Computed values

| Compound | Case | Method | Remark | E_B(Mo 3d5/2) (E_F = 0, calibrated to one experimental line) [eV] | Mo 3d5/2 binding energy shift relative to the substrate peak [eV] |
|---|---|---|---|---|---|
| bare Mo(110) | surface Mo atom (bonded to 10 Mo, and to O of the adsorbate; level with the adsorbate-free surface's top heavy atom; one of 2 alike) beside reacted H2O (split into OH (on Mo) and H (on Mo)), coverage 0.89 per nm² | PBEsol ΔSCF on r2SCAN+rVV10 geometries | other products may be lower | 227.80 | -0.09 |